Relaxed structures from a DFT study of these cases:
- an O vacancy with added F near the interface of monoclinic HfO2(001) on amorphous SiO2
- an O vacancy near the interface of monoclinic HfO2(001) on amorphous SiO2

They can include metastable forms and reference structures, such as a clean host or a free molecule. Learned potentials proposed many of the starting structures, and made any amorphous part.

A periodic cell (FHf50O177Si39, net moment 1 μB), relaxed in r2SCAN:
267
Lattice="11.4649 0 0 0.1224 11.5557 0 0 0 26.6217" pbc="T T T"
O 0.54 4.1 0.045
O 10.49 1.862 0.098
O 2.892 8.656 0.096
O 7.942 8.858 0.111
O 3.447 11.331 0.081
O 1.17 6.756 0.183
O 6.148 4.171 0.279
O 2.781 2.307 0.506
O 9.658 5.317 0.529
O 0.597 9.333 0.507
O 7.455 0.265 0.618
Hf 5.681 11.419 0.674
O 5.459 7.017 0.775
Hf 3.545 6.793 0.96
Hf 10.003 9.038 0.969
Hf 0.782 2.249 1.212
Hf 7.756 4.513 1.217
Hf 9.127 0.806 1.393
Hf 4.728 3.207 1.367
Hf 2.414 10.115 1.548
Hf 0.145 5.605 1.572
O 3.61 4.904 1.744
Hf 6.831 8.007 1.675
O 1.197 0.331 1.771
O 8.306 2.708 1.785
O 5.854 9.743 1.879
O 10.644 7.376 1.992
O 5.482 1.467 2.346
O 7.76 6.182 2.448
O 10.139 10.71 2.395
O 0.928 3.789 2.536
O 3.302 8.376 2.57
O 10.822 1.767 2.732
O 8.625 8.69 2.719
O 6.299 4.048 2.799
O 1.698 6.296 2.804
O 3.867 10.989 2.771
O 3.564 2.874 3.239
O 10.353 5.141 3.229
O 8.153 0.582 3.281
O 1.26 9.756 3.275
O 5.912 7.605 3.507
Hf 0.222 0.022 3.65
Hf 7.142 2.315 3.663
Hf 2.632 4.636 3.693
Hf 9.509 6.99 3.701
Hf 4.847 9.369 3.744
Hf 3.978 1.068 4.026
Hf 10.882 3.371 4.14
Hf 1.785 7.949 4.128
Hf 8.679 10.324 4.092
Hf 6.33 5.704 4.16
O 1.944 0.811 4.403
O 6.666 10.061 4.441
O 8.869 3.064 4.468
O 4.331 5.421 4.463
O 11.238 7.581 4.556
O 5.873 1.329 5.018
O 10.564 10.566 5.045
O 1.329 3.649 5.1
O 8.234 5.946 5.096
O 3.663 8.263 5.158
O 11.159 1.486 5.334
O 4.381 10.742 5.342
O 6.605 3.785 5.353
O 2.069 6.093 5.412
O 8.961 8.405 5.371
O 3.604 2.037 5.928
O 10.515 4.391 5.949
O 1.377 8.979 5.925
O 8.296 11.302 5.933
O 5.976 6.581 6.068
Hf 1.596 1.752 6.291
Hf 8.502 4.056 6.298
Hf 10.864 8.638 6.343
Hf 6.29 10.979 6.289
Hf 3.938 6.368 6.374
Hf 9.925 0.425 6.708
Hf 5.329 2.755 6.701
Hf 3.119 9.673 6.741
Hf 0.786 5.073 6.792
Hf 7.717 7.372 6.775
O 2.136 11.458 7.03
O 8.977 2.241 7.101
O 4.367 4.531 7.123
O 6.71 9.13 7.077
O 11.315 6.864 7.224
O 6.221 1.06 7.635
O 1.671 3.366 7.721
O 8.585 5.649 7.735
O 10.895 10.286 7.652
O 4.019 7.967 7.762
O 7.024 3.628 7.926
O 4.791 10.538 7.931
O 0.109 1.31 7.961
O 2.457 5.92 8.037
O 9.359 8.207 8.039
O 8.86 0.107 8.528
O 2.028 9.332 8.508
O 4.357 2.476 8.606
O 11.147 4.721 8.627
O 6.724 7.073 8.707
Hf 7.931 1.875 8.886
Hf 5.69 8.826 8.941
Hf 1.108 11.148 8.893
Hf 3.345 4.223 8.986
Hf 10.239 6.538 9.068
Hf 4.71 0.597 9.298
Hf 7.108 5.168 9.289
Hf 0.189 2.909 9.396
Hf 2.504 7.577 9.424
Hf 9.399 9.852 9.376
O 2.71 0.323 9.651
O 7.403 9.598 9.701
O 5.126 5.021 9.82
O 9.638 2.478 9.858
O 0.526 7.13 9.886
O 6.612 0.877 10.217
O 11.29 10.158 10.222
O 2.046 3.195 10.309
O 8.858 5.502 10.435
O 4.455 7.753 10.393
O 7.353 3.388 10.468
O 5.156 10.253 10.505
O 0.473 1.025 10.589
O 2.811 5.615 10.655
O 9.723 7.975 10.736
O 2.136 8.762 11.074
O 4.34 1.484 11.184
O 8.973 10.967 11.158
O 11.242 3.898 11.258
Hf 2.333 1.15 11.626
Hf 9.21 3.669 11.571
Hf 7.037 10.515 11.605
Hf 6.119 2.298 11.739
Hf 4.559 5.89 11.682
F 6.664 6.163 11.733
Hf 0.166 8.302 11.693
Hf 10.638 0.005 11.864
Hf 3.904 9.396 11.882
Hf 1.577 4.539 12.085
O 2.847 10.941 12.233
O 4.891 3.92 12.266
O 7.502 8.764 12.301
Hf 8.534 7.11 12.39
O 1.417 6.92 12.607
O 11.001 9.849 12.726
O 7.132 0.718 12.845
O 9.611 1.662 12.782
O 2.571 2.896 12.835
O 7.628 3.121 12.993
O 3.985 7.674 13.03
O 9.341 5.009 13.066
O 5.379 10.441 13.113
O 0.714 0.653 13.201
O 10.49 7.121 13.187
O 3.207 5.409 13.28
Si 4.124 2.805 13.47
Si 8.2 1.722 13.605
Si 2.659 6.893 13.628
O 0.445 4.778 13.67
O 3.967 1.157 13.891
Si 10.58 5.615 13.946
O 8.1 7.008 14.342
O 1.574 9.749 14.306
Si 4.935 11.396 14.363
Si 0.881 11.253 14.5
O 4.235 3.587 14.852
O 2.234 7.342 15.122
O 10.832 11.05 15.107
O 8.157 1.654 15.222
O 5.999 0.332 15.332
O 4.03 10.483 15.345
O 10.376 5.439 15.543
O 8.841 9.238 15.54
Si 1.47 8.707 15.564
O 1.675 0.313 15.703
Si 8.191 7.743 15.757
O 11.351 8.551 15.821
Si 10.291 9.786 15.981
Si 6.855 1.37 16.2
Si 4.632 3.53 16.394
O 6.714 7.832 16.381
Si 2.891 10.886 16.417
O 6.053 2.744 16.53
O 4.708 5.085 16.817
O 2.174 9.469 16.822
O 9.036 7.016 16.967
Si 10.235 5.939 17.074
O 3.463 2.773 17.219
O 10.248 10.253 17.508
O 7.237 0.697 17.618
O 0.153 6.624 17.572
O 4.53 7.666 17.644
O 3.374 0.136 17.671
Si 6.034 8.29 17.758
Si 4.168 6.104 17.945
O 6.267 9.875 17.851
O 2.591 5.949 18.148
O 9.967 4.777 18.214
Si 3.05 1.62 18.263
O 1.479 1.687 18.623
Si 7.014 11.054 18.672
Si 1.188 6.389 18.786
Si 10.043 10.562 19.063
O 6.632 7.68 19.153
O 4.951 5.654 19.286
O 8.441 10.646 19.349
O 10.704 0.372 19.408
O 3.985 1.806 19.562
O 1.353 7.736 19.641
Si 10.675 4.409 19.661
O 0.613 5.212 19.729
Si 0.353 1.479 19.774
O 5.931 11.428 19.809
O 10.983 2.849 19.881
O 10.735 9.383 19.941
Si 6.128 6.439 20.054
O 7.377 5.47 20.329
O 1.801 10.168 20.424
Si 0.733 8.941 20.492
Si 4.797 0.857 20.587
O 9.782 4.849 20.94
O 1.142 1.05 21.149
O 5.809 1.774 21.436
O 3.648 0.083 21.47
O 5.475 6.858 21.491
Si 2.174 11.3 21.537
Si 8.318 5.021 21.562
O 5.204 4.231 21.983
O 0.582 8.509 22.051
O 7.73 3.606 22.152
Si 6.221 3.023 22.344
Si 5.03 5.735 22.569
O 8.297 6.192 22.71
O 1.716 10.671 22.99
O 3.539 5.872 23.114
Si 0.771 9.38 23.397
O 6.032 2.462 23.863
O 5.995 5.842 23.866
O 10.794 9.839 23.948
Si 7.391 6.608 24.005
O 10.116 0.722 24.326
O 7.117 8.173 24.262
O 11.242 3 24.407
O 1.706 4.705 24.352
O 8.286 10.418 24.493
O 3.512 1.438 24.575
Si 3.218 5.194 24.559
O 1.369 8.46 24.587
O 10.703 5.514 24.751
Si 9.812 10.781 24.796
Si 4.795 2.434 24.879
O 4.133 3.897 24.917
Si 0.332 4.376 25.056
Si 11.087 1.629 25.199
O 8.137 6.031 25.333
Si 7.277 9.425 25.293
O 1.118 1.077 25.669
O 3.457 6.226 25.721
O 5.943 10.212 25.71
Si 9.688 6.231 25.778
Si 2.754 1.101 25.97
O 10.137 7.745 25.994
Si 1.393 8.243 26.183
O 5.213 1.836 26.35
O 9.979 10.785 26.416

A periodic cell (FHf50O177Si39, charge +1), relaxed in r2SCAN:
267
Lattice="11.4649 0 0 0.1224 11.5557 0 0 0 26.6217" pbc="T T T"
O 0.532 4.073 0.041
O 10.484 1.832 0.091
O 2.885 8.636 0.082
O 7.939 8.845 0.119
O 3.441 11.31 0.086
O 1.179 6.726 0.202
O 6.127 4.155 0.289
O 2.775 2.285 0.506
O 9.651 5.285 0.544
O 0.59 9.302 0.5
O 7.446 0.247 0.618
O 5.473 7.005 0.742
Hf 5.672 11.398 0.672
Hf 3.562 6.776 0.926
Hf 9.998 9.012 0.967
Hf 0.774 2.226 1.204
Hf 7.742 4.492 1.217
Hf 9.119 0.783 1.387
Hf 4.709 3.186 1.369
Hf 2.402 10.089 1.538
Hf 0.136 5.578 1.572
Hf 6.827 7.988 1.674
O 1.184 0.304 1.77
O 8.292 2.685 1.792
O 3.603 4.901 1.752
O 5.849 9.723 1.889
O 10.637 7.352 2.003
O 5.468 1.447 2.359
O 10.126 10.688 2.396
O 0.914 3.764 2.535
O 7.748 6.16 2.455
O 3.286 8.346 2.564
O 10.81 1.744 2.73
O 8.615 8.664 2.728
O 6.288 4.026 2.809
O 1.663 6.265 2.838
O 3.85 10.961 2.775
O 3.538 2.848 3.226
O 10.335 5.113 3.235
O 8.136 0.554 3.281
O 1.243 9.727 3.27
O 5.882 7.571 3.494
Hf 0.331 11.55 3.639
Hf 7.131 2.289 3.66
Hf 2.62 4.614 3.691
Hf 9.498 6.962 3.7
Hf 4.831 9.342 3.738
Hf 3.967 1.047 4.014
Hf 10.868 3.348 4.132
Hf 1.771 7.927 4.123
Hf 8.665 10.3 4.087
Hf 6.316 5.681 4.16
O 1.931 0.784 4.405
O 8.857 3.033 4.483
O 4.319 5.381 4.489
O 6.652 10.019 4.457
O 11.226 7.55 4.572
O 5.859 1.302 5.028
O 10.545 10.541 5.045
O 1.309 3.63 5.1
O 8.218 5.918 5.107
O 3.648 8.238 5.164
O 11.143 1.461 5.331
O 4.367 10.717 5.347
O 6.595 3.765 5.367
O 2.061 6.072 5.437
O 8.947 8.375 5.386
O 3.586 2.045 5.901
O 1.362 8.967 5.925
O 8.277 11.286 5.933
O 10.503 4.372 5.956
O 5.962 6.579 6.064
Hf 1.584 1.735 6.273
Hf 8.491 4.033 6.301
Hf 10.853 8.613 6.338
Hf 6.276 10.947 6.287
Hf 3.93 6.35 6.38
Hf 9.906 0.406 6.692
Hf 5.31 2.73 6.69
Hf 3.107 9.651 6.735
Hf 0.77 5.06 6.785
Hf 7.705 7.339 6.777
O 2.131 11.443 7.037
O 8.963 2.218 7.12
O 6.708 9.104 7.105
O 4.386 4.53 7.163
O 11.309 6.85 7.25
O 10.875 10.268 7.649
O 6.204 1.039 7.653
O 1.652 3.358 7.722
O 8.572 5.626 7.752
O 4.003 7.952 7.78
O 0.092 1.295 7.947
O 4.78 10.51 7.935
O 7.013 3.595 7.951
O 2.454 5.908 8.069
O 9.345 8.177 8.058
O 8.834 0.076 8.527
O 4.284 2.428 8.543
O 2.003 9.3 8.511
O 11.126 4.707 8.634
O 6.673 7.012 8.72
Hf 7.91 1.842 8.89
Hf 5.674 8.792 8.943
Hf 1.081 11.12 8.869
Hf 3.33 4.193 8.978
Hf 10.229 6.515 9.079
Hf 4.697 0.586 9.279
Hf 7.096 5.126 9.305
Hf 0.151 2.893 9.368
Hf 2.493 7.571 9.438
Hf 9.389 9.83 9.358
O 2.697 0.252 9.665
O 7.397 9.54 9.718
O 9.61 2.467 9.867
O 5.12 4.927 9.911
O 0.534 7.108 9.915
O 11.271 10.126 10.213
O 6.583 0.829 10.253
O 2.002 3.175 10.312
O 8.826 5.444 10.443
O 4.436 7.7 10.424
O 0.442 0.999 10.543
O 7.298 3.303 10.516
O 5.132 10.211 10.514
O 2.813 5.574 10.674
O 9.725 7.918 10.768
O 4.305 1.618 11.068
O 2.128 8.836 11.113
O 8.967 10.949 11.141
O 11.214 3.899 11.258
Hf 2.302 1.198 11.528
Hf 9.18 3.638 11.589
Hf 7.06 10.451 11.598
Hf 4.561 5.909 11.668
Hf 0.153 8.278 11.709
Hf 6.111 2.19 11.789
F 6.656 6.128 11.792
Hf 10.745 11.54 11.841
Hf 3.869 9.46 11.924
Hf 1.509 4.562 12.06
O 7.509 8.718 12.331
Hf 8.544 7.074 12.442
O 3.033 11.134 12.35
O 4.976 3.856 12.501
O 1.446 6.866 12.577
O 10.989 9.835 12.716
O 9.631 1.677 12.786
O 7.205 0.677 12.868
O 2.521 2.873 12.852
O 7.6 3.087 13.032
O 3.976 7.685 13.024
O 0.707 0.658 13.133
O 9.342 4.983 13.087
O 5.472 10.491 13.089
O 10.516 7.094 13.227
O 3.239 5.384 13.303
O 4.772 1.576 13.604
Si 8.241 1.717 13.644
Si 3.979 3.071 13.559
Si 2.67 6.882 13.631
O 0.451 4.762 13.691
Si 10.577 5.584 13.986
Si 5.04 0.028 14.251
O 1.587 9.823 14.271
O 8.152 7 14.397
Si 0.847 11.307 14.467
O 10.794 11.078 15.042
O 3.853 3.488 15.067
O 2.247 7.406 15.098
O 3.939 10.993 15.082
O 8.194 1.694 15.264
O 6.15 0.24 15.387
O 10.377 5.385 15.576
Si 1.574 8.816 15.562
O 8.93 9.215 15.597
O 1.555 0.432 15.699
Si 8.263 7.733 15.817
O 11.486 8.691 15.969
Si 10.341 9.857 16.027
Si 6.887 1.391 16.239
Si 2.918 11.125 16.316
O 5.983 2.738 16.416
O 6.788 7.842 16.437
Si 4.59 3.583 16.494
O 4.77 5.165 16.746
O 2.423 9.613 16.701
O 9.108 6.996 17.016
Si 10.289 5.898 17.113
O 3.529 2.984 17.541
O 0.23 6.57 17.545
O 10.27 10.447 17.51
O 3.451 0.336 17.561
O 7.207 0.794 17.703
O 4.59 7.715 17.664
Si 6.097 8.328 17.801
Si 4.24 6.147 17.931
O 6.332 9.916 17.853
O 2.668 5.979 18.162
O 10.029 4.758 18.273
Si 3.091 1.691 18.392
O 1.515 1.671 18.71
Si 7.037 11.091 18.717
Si 1.251 6.4 18.784
Si 10.076 10.631 19.093
O 5.059 5.645 19.229
O 6.676 7.723 19.204
O 8.474 10.698 19.374
O 10.73 0.415 19.533
O 1.389 7.778 19.597
O 3.992 1.734 19.712
Si 10.744 4.432 19.73
O 0.675 5.252 19.763
Si 0.406 1.495 19.887
O 10.773 9.4 19.889
O 5.946 11.376 19.87
O 11.073 2.884 19.994
Si 6.185 6.442 20.063
O 7.438 5.486 20.351
Si 0.757 8.957 20.478
O 1.828 10.184 20.458
Si 4.839 0.788 20.703
O 9.836 4.88 20.994
O 1.213 1.051 21.244
O 5.879 1.708 21.514
O 5.475 6.819 21.482
O 3.7 0.008 21.589
Si 8.359 5.024 21.596
Si 2.213 11.273 21.613
O 5.238 4.187 21.968
O 0.574 8.498 22.027
O 7.769 3.6 22.169
Si 6.268 3.001 22.375
Si 5.038 5.688 22.555
O 8.311 6.184 22.752
O 1.721 10.621 23.039
O 3.541 5.811 23.086
Si 0.757 9.332 23.4
O 6.061 2.48 23.906
O 5.989 5.805 23.862
Si 7.376 6.581 24.03
O 10.78 9.792 23.952
O 10.122 0.685 24.318
O 1.688 4.699 24.348
O 7.096 8.144 24.284
O 11.24 2.97 24.401
Si 3.208 5.167 24.542
O 8.277 10.392 24.495
O 3.527 1.412 24.577
O 1.342 8.389 24.581
O 10.677 5.478 24.757
Si 9.806 10.748 24.793
Si 4.8 2.42 24.891
O 4.112 3.871 24.931
Si 0.319 4.349 25.052
Si 11.085 1.599 25.191
Si 7.268 9.404 25.299
O 8.111 6.002 25.368
O 1.119 1.056 25.668
O 3.455 6.215 25.693
O 5.935 10.191 25.717
Si 9.671 6.196 25.79
Si 2.754 1.079 25.965
O 10.128 7.707 26.007
Si 1.385 8.207 26.179
O 5.207 1.817 26.365
O 9.972 10.758 26.416

A periodic cell (FHf50O177Si39, charge +1), relaxed in HSE06:
267
Lattice="11.4649 0 0 0.1224 11.5557 0 0 0 26.6217" pbc="T T T"
O 0.536 4.08 0.045
O 10.502 1.832 0.096
O 2.893 8.644 0.083
O 7.953 8.848 0.109
O 3.458 11.323 0.092
O 1.198 6.737 0.214
O 6.146 4.152 0.299
O 2.79 2.297 0.509
O 9.65 5.292 0.535
O 0.602 9.306 0.502
O 7.462 0.261 0.614
O 5.478 7.02 0.741
Hf 5.696 11.407 0.66
Hf 3.57 6.786 0.923
Hf 10.011 9.017 0.962
Hf 0.791 2.232 1.206
Hf 7.753 4.494 1.228
Hf 9.13 0.793 1.392
Hf 4.721 3.196 1.375
Hf 2.411 10.097 1.542
Hf 0.14 5.588 1.575
Hf 6.833 8 1.669
O 1.2 0.314 1.776
O 8.306 2.69 1.802
O 3.621 4.915 1.762
O 5.856 9.735 1.886
O 10.643 7.357 2.006
O 5.474 1.458 2.36
O 10.132 10.696 2.396
O 0.917 3.775 2.535
O 7.751 6.17 2.454
O 3.288 8.355 2.564
O 10.829 1.748 2.728
O 8.625 8.67 2.722
O 6.305 4.029 2.813
O 1.668 6.267 2.842
O 3.855 10.962 2.785
O 3.544 2.854 3.22
O 10.338 5.118 3.228
O 8.146 0.558 3.277
O 1.251 9.735 3.267
O 5.888 7.578 3.482
Hf 0.342 11.554 3.638
Hf 7.141 2.29 3.66
Hf 2.629 4.62 3.688
Hf 9.505 6.966 3.697
Hf 4.838 9.347 3.735
Hf 3.971 1.054 4.015
Hf 10.875 3.354 4.133
Hf 1.773 7.933 4.123
Hf 8.67 10.305 4.087
Hf 6.32 5.691 4.159
O 1.938 0.792 4.41
O 8.866 3.037 4.485
O 4.326 5.385 4.495
O 6.66 10.022 4.46
O 11.231 7.558 4.574
O 5.86 1.312 5.028
O 10.547 10.553 5.043
O 1.312 3.639 5.1
O 8.218 5.929 5.103
O 3.649 8.249 5.162
O 11.156 1.467 5.329
O 4.382 10.72 5.347
O 6.607 3.77 5.364
O 2.073 6.078 5.434
O 8.96 8.381 5.382
O 3.593 2.056 5.895
O 10.51 4.383 5.946
O 1.369 8.975 5.92
O 8.284 11.297 5.923
O 5.968 6.594 6.053
Hf 1.593 1.745 6.269
Hf 8.502 4.04 6.292
Hf 10.863 8.623 6.335
Hf 6.287 10.957 6.283
Hf 3.939 6.361 6.374
Hf 9.912 0.417 6.691
Hf 5.316 2.743 6.687
Hf 3.113 9.663 6.734
Hf 0.774 5.072 6.784
Hf 7.71 7.352 6.774
O 2.138 11.453 7.039
O 8.973 2.227 7.121
O 6.72 9.117 7.11
O 4.399 4.544 7.168
O 11.314 6.86 7.25
O 10.877 10.28 7.647
O 6.205 1.05 7.65
O 1.656 3.37 7.721
O 8.57 5.637 7.74
O 4.004 7.964 7.776
O 0.103 1.302 7.943
O 7.026 3.597 7.94
O 4.791 10.517 7.932
O 2.464 5.915 8.061
O 9.354 8.183 8.057
O 8.835 0.08 8.517
O 4.291 2.439 8.534
O 2.01 9.312 8.505
O 11.131 4.715 8.621
O 6.675 7.02 8.705
Hf 7.915 1.846 8.883
Hf 5.681 8.801 8.936
Hf 1.087 11.127 8.863
Hf 3.336 4.202 8.972
Hf 10.234 6.521 9.074
Hf 4.699 0.596 9.275
Hf 7.1 5.131 9.285
Hf 0.153 2.902 9.365
Hf 2.493 7.579 9.432
Hf 9.39 9.839 9.357
O 2.702 0.268 9.661
O 7.402 9.539 9.729
O 9.616 2.474 9.863
O 5.13 4.941 9.913
O 0.537 7.118 9.912
O 6.581 0.844 10.25
O 11.268 10.142 10.207
O 2.002 3.191 10.311
O 8.824 5.442 10.416
O 4.435 7.715 10.415
O 0.453 1.01 10.542
O 7.306 3.31 10.5
O 5.141 10.219 10.511
O 2.822 5.584 10.665
O 9.735 7.914 10.773
O 4.309 1.636 11.056
O 2.131 8.837 11.105
O 8.973 10.962 11.132
O 11.217 3.916 11.242
Hf 2.314 1.212 11.521
Hf 9.184 3.654 11.571
Hf 7.068 10.466 11.595
Hf 4.568 5.925 11.658
Hf 0.157 8.285 11.705
Hf 6.112 2.21 11.78
F 6.658 6.167 11.811
Hf 10.753 11.549 11.837
Hf 3.87 9.473 11.914
Hf 1.512 4.576 12.05
O 3.028 11.141 12.333
O 7.529 8.751 12.356
O 4.983 3.876 12.494
Hf 8.547 7.102 12.471
O 1.448 6.867 12.571
O 11.002 9.846 12.707
O 9.63 1.683 12.779
O 2.53 2.89 12.847
O 7.202 0.699 12.86
O 7.612 3.101 13.011
O 3.974 7.691 13.007
O 0.702 0.658 13.139
O 9.341 5.008 13.066
O 5.469 10.513 13.082
O 10.521 7.106 13.242
O 3.243 5.392 13.29
O 4.78 1.603 13.585
Si 8.243 1.733 13.632
Si 3.985 3.098 13.551
Si 2.674 6.888 13.618
O 0.446 4.768 13.674
Si 10.576 5.587 13.978
Si 5.045 0.059 14.235
O 1.592 9.828 14.27
O 8.158 7.004 14.418
Si 0.837 11.3 14.467
O 3.876 3.506 15.061
O 2.263 7.417 15.083
O 3.933 11.056 15.065
O 10.792 11.057 15.05
O 8.191 1.717 15.25
O 6.152 0.267 15.373
O 10.375 5.362 15.563
Si 1.601 8.826 15.559
O 8.963 9.185 15.64
O 1.534 0.424 15.705
Si 8.278 7.714 15.846
O 11.527 8.699 16.001
Si 10.366 9.846 16.053
Si 6.893 1.408 16.23
Si 2.918 11.144 16.303
O 5.992 2.753 16.423
Si 4.598 3.595 16.494
O 6.807 7.841 16.464
O 2.471 9.619 16.68
O 4.769 5.173 16.757
O 9.109 6.946 17.028
Si 10.294 5.855 17.106
O 3.535 2.987 17.531
O 0.233 6.529 17.533
O 10.293 10.443 17.529
O 3.435 0.349 17.556
O 7.215 0.798 17.686
O 4.601 7.721 17.671
Si 6.106 8.333 17.817
Si 4.242 6.157 17.939
O 6.345 9.919 17.866
O 2.672 5.997 18.174
O 10.046 4.713 18.263
Si 3.09 1.703 18.388
O 1.519 1.697 18.718
Si 7.049 11.105 18.712
Si 1.243 6.391 18.782
Si 10.085 10.644 19.105
O 5.058 5.654 19.234
O 6.675 7.731 19.221
O 8.483 10.723 19.372
O 10.741 0.427 19.532
O 1.347 7.772 19.588
O 3.994 1.737 19.705
Si 10.749 4.418 19.73
O 0.676 5.243 19.761
Si 0.418 1.498 19.896
O 10.766 9.421 19.922
O 5.962 11.4 19.862
O 11.085 2.881 20.029
Si 6.181 6.448 20.068
O 7.429 5.485 20.347
Si 0.749 8.952 20.487
O 1.836 10.162 20.459
Si 4.843 0.795 20.694
O 9.829 4.881 20.975
O 1.228 1.031 21.239
O 5.868 1.719 21.515
O 5.471 6.825 21.483
Si 8.356 5.024 21.584
Si 2.228 11.254 21.604
O 3.833 11.553 21.569
O 5.247 4.198 21.981
O 0.579 8.489 22.035
O 7.771 3.602 22.16
Si 6.271 3.006 22.374
Si 5.043 5.698 22.56
O 8.313 6.189 22.731
O 1.742 10.607 23.032
O 3.547 5.815 23.091
Si 0.771 9.329 23.401
O 6.068 2.481 23.903
O 6 5.834 23.858
O 10.8 9.803 23.949
Si 7.392 6.598 24.011
O 10.147 0.69 24.324
O 7.12 8.161 24.267
O 11.248 2.976 24.409
O 1.702 4.689 24.354
Si 3.218 5.167 24.544
O 8.299 10.4 24.488
O 3.539 1.421 24.582
O 1.35 8.396 24.587
O 10.697 5.484 24.759
Si 9.825 10.755 24.791
Si 4.811 2.427 24.89
O 4.128 3.877 24.926
Si 0.332 4.352 25.056
Si 11.103 1.605 25.198
O 8.134 6.02 25.34
Si 7.29 9.413 25.29
O 1.138 1.078 25.681
O 3.458 6.21 25.696
O 5.959 10.198 25.709
Si 9.684 6.201 25.782
Si 2.776 1.092 25.974
O 10.148 7.705 26.015
Si 1.396 8.213 26.183
O 5.211 1.824 26.364
O 9.984 10.759 26.412
